Computed values

At the r²SCAN level, Sc4Zr5 in P6/mmm shows a root-mean-square Fermi velocity of 2.34 10⁵ m/s, a plasma frequency along a of 2.20 eV, a plasma frequency along b of 2.20 eV and a plasma frequency along c of 2.13 eV. According to DD-r2SCANH with spin-orbit coupling, InSnTaO6 in P312 has a computed band gap of 5.53 eV.